First-principles data

Compound & Symmetry & Case & Functional & Remark & Result \\
\hline
Hf-Ir-Al compound Hf2IrAl3 & P63/mmc & V_Al^0 defect, 36-atom cell, from the pure elements & r²SCAN & - & formation enthalpy 2.77 eV \\
BaMg2O3 (barium magnesium oxide) & Immm & (100) face, 5.3 Å film & r2SCAN+D3(BJ) & doubtful: it includes the strain energy of another functional's geometry & γ_surf 1.65 J m⁻² \\
Ir-Co-Ga compound IrCo2Ga & F-43m & (110) face, 8.2 Å film & r²SCAN & - & WF 4.96 eV \\
RaTe (radium telluride) & Fm-3m & - & HSE06 & - & bulk modulus B 28 GPa \\